Computed values

1. Bi2NaCsO4 [C2]: HSEsol magnetic moment 0.00 μB per atom
2. MnNiRb2Cl6 [P4/mmm], transition: Néel: r2SCAN+U+rVV10 fit to orders Weiss temperature θ from a fit to spin-configuration energies -265 K, magnon bandwidth W from a fit to the energies of magnetic configurations 107 meV, spin-wave speed c from a spin model fitted to the energies of magnetic orderings 13.3 km s⁻¹